First-principles data

| formula | symmetry | method | remark | top optical phonon [cm⁻¹] |
|---|---|---|---|---|
| CdHg<sub>2</sub>STe<sub>2</sub> | I-4m2, #119 | Stillinger-Weber (force field) | without LO-TO splitting | 325 |
| Pt<sub>2</sub>SrO<sub>6</sub> | P-31m, #162 | PET-OMat-S (machine-learned potential) | without LO-TO splitting | 614 |